crystal  symmetry  system  method  remark  result
gas-phase protolysis MoH2(EtCp)2 + HI → MoH(EtCp)2I + H2  -  -  ωB97X-D3(BJ)  -  ΔS‡(298 K, 1 bar) relative to separated reactants on the singlet surface -144.7 J/(mol K); ΔZPE‡ (singlet, relative to separated reactants) 5.6 kJ/mol
α-cristobalite SiO2(101) with 4.9 single silanols per nm²  -  etch step (*NH)SiF3 + HCl(g) → *NH2 + SiClF3(g) (HCl breaking the last Si-N back bond), 1.63 nm² cell  r²SCAN+rVV10  not checked against measurements; the reference surface relaxed to a lower form  initial-state adsorption energy Ead (negative for binding) -0.44 eV; net energy change from isolated reactants to isolated products 0.01 eV; ΔE_rxn from isolated reactants to adsorbed products (before desorption) -0.29 eV; E_des of the gaseous product 0.30 eV
HfZrO4  Pc  Mg on Hf's site next to Ti on Hf's site, polar orthorhombic phase, Hf and Zr in alternate (001) planes, charge -1, spin 1/2, about C1 symmetry, nucleus: Mg with 6 O at 2.08 to 2.34 Å, part of the defect, 2.1 Å from the atom with the most spin  PBEsol on HSE06 geometries  this charge is never the stable one  ²⁵Mg quadrupolar coupling constant CQ 4.91 MHz; Voronoi spin population of the atom -0.004 electrons
amorphous In-Ga-Zn-O (In:Ga:Zn = 1:4:1)  -  O atom (neighbours Ga at 1.82 Å (which has 4 O), Ga at 1.87 Å (5 O), Zn at 1.94 Å (4 O)), defect-free, melt-quenched sample 6, broadened by 1 eV, energy scale aligned to the experimental peak of ZnO  r²SCAN with a full core hole  such values missed their lab check; a learned potential made the glass  O K-edge absorption onset at a cross section of 0.25 Mb 532.25 eV; spectral centroid Ec of the oxygen K-edge absorption in the range 528 to 548 eV 538.76 eV; O K-edge XANES peak energy (peak 1 of 4) 535.6 eV; O K-edge photoabsorption peak location (no. 2 of 4) 538.8 eV; O K-edge photoabsorption peak location (no. 3 of 4) 541.7 eV; photon energy of the 4th of 4 absorption maxima at the oxygen K edge 544.2 eV
aqueous conversion of [Zr(C6H12NO3)(OH)(H2O)] (distorted octahedral, singlet, ligand bound by 3 alcohol O and 1 amine N) to [Zr(C6H13NO3)(OH)2] (octahedral, singlet, ligand bound by 2 alcohol O, 1 alcohol OH and 1 amine N, protonated at coordinated alcohol O)  -  balanced by liquid water; ligand, in any protonation state: triethanolamine  PBE0-D3(BJ)/SMD//B3LYP-D4 with no outer waters  not checked against measurements  standard Gibbs energy change at 25 °C -6.8 kJ/mol
RuTi  #221  vacancy-assisted Zn migration, Ru sublattice, paired with V_Ru, rich limits at the elemental references or the onset of spontaneous vacancy formation, other compounds not considered  PBEsol on r²SCAN geometries  the same calculation in r2SCAN missed its lab check; an upper bound; diffusion in real samples may be far faster  diffusion activation energy at the equilibrium vacancy concentration under Ru-rich conditions 6.75 eV; diffusion activation energy at the equilibrium vacancy concentration under Ti-rich conditions 5.24 eV
tellurium-doped diamond (Fd-3m, 0.781% of C sites substituted, 1.4×10²¹ cm⁻³)  -  periodically repeated neutral impurity with 3m point symmetry, at the pure host's r2SCAN lattice constants, SOC not included  HSE06 on r²SCAN geometries  not checked against measurements  calculated undoped band-gap energy Eg0 5.295 eV
Si(110) surface whose outermost atoms are each bonded to one terminal H  -  ordered monolayer of the alkene C10H20 (Si-H* + R-CH=CH2 → Si-CH2CH2R*, R = octyl), coverage 3.19 molecules nm⁻², 2 per surface cell  rev-vdW-DF2  this kind of calculation missed its lab check  film thickness from the topmost atom of the uncoated substrate to the topmost atom of the monolayer, ignoring hydrogen 8.9 Å
uncovered (111) face of rhodium  -  surface Rh atom (bonded to 9 Rh, and to Cl and Mo of the adsorbate; 0.1 Å above the adsorbate-free surface's top heavy atom) beside reacted MoOCl4 (split into Cl2MoO (on Rh) and 2 × Cl (on Rh)), surface coverage 1.01 nm⁻²  r²SCAN ΔSCF on r²SCAN+rVV10 geometries  its lab check passed, but had no case like this; other products may be lower  BE(Rh 3d5/2) relative to the Fermi edge with single-line experimental calibration 307.10 eV; XPS chemical shift of Rh 3d5/2 from the substrate component -0.12 eV; Rh 3d5/2 CLS in the initial-state approximation, relative to the substrate peak -0.23 eV; relaxation contribution to the Rh 3d5/2 chemical shift with respect to the substrate peak 0.11 eV
InP  #216  (100) cleavage, split across an interplanar gap of 1.48 Å, exposing phosphorus on one face and indium on the opposite face  PBEsol on rescaled r²SCAN geometries  not checked against measurements; may be of another magnetic state; the clean faces are a reconstruction, which may need heat to form; may depend on the slab's thickness  relaxed cleavage energy (sum over both faces, 1×1 cell) 2.68 J/m^2
SiH3N(CH3)2 adsorbed on Si-terminated C54-TiSi2(111) precovered with 1.7 C6H6 per nm²  -  1.82 nm² cell  rev-vdW-DF2  -  shortest N-Si distance (adsorbate N, surface Si) 1.98 Å; d_min(Si_ads-Si_surf) 2.56 Å; shortest Si-Ti distance (adsorbate Si, surface Ti) 2.63 Å; shortest H-Ti distance (adsorbate H, surface Ti) 1.82 Å; carbon–nitrogen bond length in the adsorbate 1.48 Å; nitrogen–silicon bond length in the adsorbate 1.90 Å
monoclinic ZrO2  #14  nearest-neighbor Cl_O–Sc_Zr pair, charge -1, spin 1/2, on the O site with 3 Zr at a mean 2.09 Å, about C1 symmetry, nucleus: Zr with 7 O at 2.07 to 2.28 Å, 3.14 Å from the atom with the most spin  r²SCAN on HSE06 geometries  -  Voronoi spin population of the atom 0.172 electrons
gaseous SiH2(NMe2)  -  name: (dimethylamido)dihydridosilicon  binary-encounter-Bethe (BEB) theory on G0W0 levels//ωB97X-D3(BJ)  not checked against measurements  position of the maximum in the electron ionisation cross-section 68 eV
In segregant at the N-terminated Mo(110)/TiN(111) coincidence interface  -  substitutional solute on the Mo sublattice at 2.9 Å from the interfacial plane, 0.98 nm² per solute, 14:13 supercell matching, rotation 0.8°, in-plane strain in TiN of 0.2% and -2.7%  r2SCAN  not checked against measurements; an idealized interface, with no sites tried inside the TiN  segregation energy relative to a substitutional site in bulk Mo (negative = favorable segregation) -0.27 eV
amorphous In-Ga mixed oxide with a molar In-to-Ga ratio of 3:1  -  In atom (bonded to 5 O; 3.83 Å from the defect) at an O vacancy (charge +2; the missing O was bonded to 3 In and 1 Ga; nearest metals Ga at 2.0 Å, In at 2.3 Å, In at 2.7 Å, In at 2.8 Å and In at 3.1 Å)  HSE06 on r²SCAN geometries  such values missed their lab check, which had only other elements; a learned potential made the glass  ¹¹⁵In quadrupolar coupling constant C_Q -284 MHz
reaction Ni(CH2CHCH2)2* → Ni(CH2CHCH2)* + CH2CHCH2* on Ni-terminated δ-Ni2Si(100) (axes b < a < c) precovered with 2.9 N(CH3)2 per nm²  -  slab cell with a surface area of 1.05 nm²  RPBE//rev-vdW-DF2  the layer rearranges into a higher form than its reference, and a lower one may exist; the clean surface was searched harder than the layer; DFT didn't follow the whole path; it binds differently on the clean surface  coverage-induced shift of the transition-state energy from its clean-surface value, both relative to the gas phase 2.12 eV